Calculated properties

When the (1 1 0) surface of cubic Mg-Zr-Pd-Ag compound MgZrPdAg [F-43m] (13.9 Å film) is calculated with LDA, the density of states N(E) averaged over approximately EF ± 0.2 eV is 0.668 states/eV per atom. We ran r2SCAN on ZrTe [P-6m2] and found that its density of states N(E) averaged over approximately EF ± 0.4 eV is 0.224 states/eV per atom. When trigonal V4SeS7 [P3m1] is calculated with MACE-MPA-0 (machine-learned potential) (remark: doubtful: it includes the strain energy of another functional's geometry), the mixing energy relative to VSe2 and VS2 in the P-3m1 structure is -1.523 meV atom⁻¹. We ran HSE06 on the (1 0 1) surface of tetragonal Ti-Ag compound Ti2Ag [I4/mmm] (11.3 Å film) and found that its density of states N(E) averaged over approximately EF ± 0.2 eV is 0.511 states/eV per atom.